formula & symmetry & theory & electron-phonon coupling λ with 0.1 electrons per atom in r2SCAN & logarithmic mean energy of the phonons that couple with 0.1 electrons per atom in r2SCAN [meV] & superconducting temperature by anisotropic theory with 0.1 electrons per atom in r2SCAN [K] & superconducting temperature with 0.1 electrons per atom in r2SCAN [K] \\
\hline
InKO & C2/m & DFT (r2SCAN) & 0.41 & 15.9 & 0.8 & 0.7 \\
ordered GaAs$_{0.25}$P$_{0.75}$ & P$\bar{4}$3m & DFT (r2SCAN) & 0.63 & 12.0 & 3.2 & 3.1 \\
Sr$_{2}$BaO$_{3}$ & P$\bar{3}$m1 & DFT (r2SCAN) & 0.40 & 17.4 & 0.8 & 0.8 \\
Al$_{2}$GaP$_{3}$ & Cc & DFT (r2SCAN) & 0.38 & 20.3 & 0.6 & 0.6 \\
CdI2-type SiS$_{2}$ & - & DFT (r2SCAN) & 0.37 & 27.5 & 0.8 & 0.7 \\
BaP3 & C2/m & DFT (r2SCAN) & 2.38 & 8.6 & 20.1 & 20.1 \\
LaSbTe & Pnma & DFT (r2SCAN) & 0.24 & 9.3 & 0.0 & 0.0 \\